Simulation summary

compound  symmetry  system  theory  remark  calculated band gap [eV]
Y4Ag3Zn  P4/mmm, No. 123  -  r²SCAN  -  0.00
CuGePS  R3m, No. 160  (11-20) facet, 7.5-Å-thick slab  HSE  -  1.17
V5Pd7  C2/m, No. 12  -  HSE  -  0.00
Zr4TaC4  I4/m, No. 87  (100) facet, 3.6-Å-thick slab  HSE  -  0.00
Li3AcBi2  P-3m1, No. 164  -  DFT-LDA  doubtful: the gap is so narrow that the bands may be crossed or inverted  0.13
Nb2RuTe4  C2/m, No. 12  -  HISS  -  0.00
CsNa2CuO2  Fmmm, No. 69  -  DD-RSH-CAM  -  5.11
TaCo4Ga3  I4/mmm  (100) surface, 6.1 Å film  HSE  -  0.00
TiRh2  Pnma, No. 62  (001) facet, 15.6-Å-thick slab  r²SCAN  -  0.00
Ba2AuP  R-3m  (11-20) surface, 18.5 Å film  HSE  -  0.97
Zr4GeC2S  P-6m2, No. 187  (11-20) facet, 6.7-Å-thick slab  HSE  -  0.00
BiSb3Ge2O10  P1  -  GW (G₀W₀@r2SCAN)  -  4.12